Calculated properties

| Compound | Case | Method | Remark | Result |
|---|---|---|---|---|
| bare tungsten(110) | reaction C6H6N* + H2O → aniline + OH* at a full inhibitor layer of aniline (bound by aniline → C6H6N* + ½ H2; 2.0 per nm²), simulation cell cross-section 1.48 nm² | r²SCAN+rVV10 | the saddle covers only part of the step; the top comes before the co-reactant splits | lower limit on the imaginary-mode wavenumber at the TS 90 cm⁻¹; ZPE contribution to the energy of the transition state measured from the separated reactants 0.04 eV |
| a-In–Ga–Zn–O with cation ratio In:Ga:Zn = 1:1:2 | Zn atom (bonded to 4 O; 2.51 Å from the defect) at interstitial H (charge +1; as a hydroxyl; nearest metals Ga at 2.4 Å, Zn at 2.5 Å, Ga at 3.2 Å, In at 3.3 Å and In at 3.6 Å) | DFT-r2SCAN | not checked against measurements; a learned potential made the glass; without the cell's charged background, about 0.2 eV higher per unit of positive charge; with the core hole its sign may differ | initial-state Zn 1s core-level shift (CLS) from the mean Zn binding energy in the defect-free film 0.34 eV; initial-state Zn 1s core-level binding energy shift relative to the same atom in the defect-free structure 0.14 eV |
| B1 ZrN | diffusion of the O_{N}-Va_{N} complex, path: the lowest for long-range travel | RPBE | a rival form or path lies close; not checked against measurements | migration volume (positive if pressure raises the barrier) 7.8 Å³; strain derivative of the migration barrier for biaxial strain in the (001) plane (tensile positive), minimum over orientations -277 meV/%; strain derivative of the migration barrier for biaxial strain in the (001) plane (tensile positive), maximum over orientations -130 meV/%; smallest signed change in migration barrier per unit tensile strain over all orientations, uniaxial stress along [100] -115 meV/%; maximum strain derivative of the migration barrier over orientations, uniaxial stress along [100] (tensile strain positive) 6 meV/% |
| amorphous Al₂O₃ with 7.2×10¹⁴ OH/cm² | reaction [C5H7O2]* + MoO2Cl2 → Cl* + [C5H7O2]MoO2Cl* at a full inhibitor layer of acetylacetone (enol) (bound by Hacac + OH* → C5H7O2* + H2O; 3.6 per nm²), supercell area 1.11 nm², p_gas = 10 Pa | transition-state theory on r²SCAN+rVV10 | not checked against measurements; a product has no bond to the surface, and might desorb; from a constrained structure, not a true saddle; one patch of a glass that a learned potential made; the product can fall back, so it assumes a further step that takes 1 s; the slab has a lower form; with estimated vibrations | log10(net TOF / s⁻¹) at 250 °C, without competing reactions -8.0; log10(net TOF / s⁻¹) at 400 °C, without competing reactions -6.4; log10(net TOF / s⁻¹) at 550 °C, without competing reactions -6.4 |
| clean (111) surface of rhodium | O atom (bonded to C and Si, and to Rh of the surface; one of 3 alike) of intact adsorbed Si(OEt)4, areal coverage of 1.01 per square nanometer | PBEsol ΔSCF on r²SCAN+rVV10 geometries | not checked against measurements; the hole is probably overscreened in this small cell | core-level O 1s binding-energy shift (relative to O bonded to C and Si in gaseous Si(OEt)4, after adding the adsorbate-free surface's work function) 0.41 eV |
| tetragonal HfO₂:Ge (P42/nmc, Ge at 18.8% of cations) | cell and ions relaxed to zero stress, single Hf₂₆Ge₆O₆₄ SQS cell | DFT (LDA) | the same calculation in r2SCAN+rVV10 missed its lab check; the monoclinic phase is strongly distorted; the tetragonal cell is distorted, and is tetragonal only on average | ΔE vs. monoclinic (P2_1/c) 11.2 meV per formula unit |
| Cl segregated at the Σ9 (221)[1-10] symmetric tilt grain boundary in fcc Ir | 1 solute atom per 0.89 nm² | RPBE | only its sign in r2SCAN was checked against measurements | change in Griffith work of interfacial separation per solute atom (Rice-Wang, negative if embrittling), solute kept at the site where cleavage finds it -3.87 eV |
| low quartz (SiO₂) | Hᵢ center, charge 0, spin 1/2, about C2 symmetry, nucleus: Si with 4 O at 1.61 Å, 2.81 Å from the atom with the most spin, mean of 2 alike | DD-PBE0 on HSE06 geometries | this charge is never the stable one | N↑ − N↓ in the atom's Voronoi cell -0.001 electrons |